[rev-vdW-DF2] (0 0 1) η-AuSn₄ surface (Ccce), film thickness 13.3 Å (remark: doubtful: it includes the strain energy of another functional's geometry): surface energy σ = 0.60 J/m2
[PET-OMat-S (machine-learned potential)] IrO₂ (iridium oxide) (P4₂/mnm), (0 0 1) surface plane, film thickness 4.7 Å: surface energy σ = 2.46 J/m2
[SevenNet-0 (machine-learned potential)] (0 1 0) TaNbAsP surface (Imm2), film thickness 6.8 Å: surface energy σ = 1.85 J/m2
[MACE-MPA-0 (machine-learned potential)] RuSe2 (Pnnm), (100) surface, 9.8 Å film: surface energy σ = 1.37 J/m2
[r2SCAN+D3(BJ)-ATM] (112̄0) GaAlInP₃ surface (P3m1), film thickness 5.9 Å: surface energy σ = 1.00 J/m2
[MACE-MPA-0+D3(BJ) (machine-learned potential)] half-Heusler TiNiSn (F-43m), (110) surface, 4.1 Å film: surface energy σ = 1.98 J/m2
[revPBE] (101̄0) Al₂InGaO₆ surface (P3̄m1), film thickness 5.4 Å (remark: doubtful: it includes the strain energy of another functional's geometry): surface energy σ = 0.78 J/m2
[r2SCAN] (1 0 0) AgNiIn surface (I4mm), film thickness 4.7 Å: surface energy σ = 1.27 J/m2
[MACE-MPA-0 (machine-learned potential)] CdZn2Se3 (Imm2), (010) surface, 6.2 Å film: surface energy σ = 0.33 J/m2
[PBEsol] (1 0 0) FeB-type titanium monosilicide surface (Pnma), film thickness 9.8 Å (remark: doubtful: it includes the strain energy of another functional's geometry): surface energy σ = 2.55 J/m2
[r2SCAN] GeSiO4 (P2/c), (001) surface, 9.3 Å film: surface energy σ = 1.66 J/m2
[PBEsol] (112̄0) Ga₂AlPAs₂ surface (P3m1), film thickness 5.9 Å: surface energy σ = 0.83 J/m2
[r2SCAN+D3(BJ)] SnS₂ (tin disulfide) (I4̄2d), (1 1 0) surface plane, film thickness 9.5 Å (remark: doubtful: it includes the strain energy of another functional's geometry): surface energy σ = 0.76 J/m2
[PBEsol+U] stranskiite (CuZn₂As₂O₈), (0 0 1) surface plane, film thickness 18.8 Å (remark: doubtful: it includes the strain energy of another functional's geometry): surface energy σ = 0.31 J/m2
[MACE-MPA-0 (machine-learned potential)] Ag2TaNbO6 (R-3), (11-20) surface, 10.9 Å film: surface energy σ = 0.52 J/m2
[PBEsol] (1 1 0) HfTiN₂ surface (P4/mmm), film thickness 10.9 Å: surface energy σ = 1.53 J/m2
[PBEsol] (0 0 1) fcc nickel surface, film thickness 7.0 Å (remark: doubtful: it includes the strain energy of another functional's geometry): surface energy σ = 2.64 J/m2 [observed: Ni (Fm-3m): mean surface energy 1.82 J/m²]
[WC] (0 0 1) B20 RuGe surface, film thickness 9.7 Å (remark: doubtful: it includes the strain energy of another functional's geometry): surface energy σ = 1.82 J/m2
[PET-MAD-S 1.6 (machine-learned potential)] TaMoN2 (P-3m1), (10-10) surface, 7.5 Å film: surface energy σ = 2.13 J/m2
[LDA] (112̄0) CdZnSe₂ surface (P3m1), film thickness 6.1 Å: surface energy σ = 0.42 J/m2
[PBE] (1 1 0) half-Heusler titanium cobalt antimonide surface (F4̄3m), film thickness 10.4 Å: surface energy σ = 1.74 J/m2
[LDA] (112̄0) Zn₂SSe surface (R3m), film thickness 3.9 Å (remark: doubtful: it includes the strain energy of another functional's geometry): surface energy σ = 0.48 J/m2
[PET-OMat-S (machine-learned potential)] (0 1 0) TiVO₄ surface (Cmmm), film thickness 9.8 Å: surface energy σ = 0.58 J/m2
[RPBE] TiNiSi4 (R-3m), (11-20) surface, 7.3 Å film (remark: doubtful: it includes the strain energy of another functional's geometry): surface energy σ = 1.34 J/m2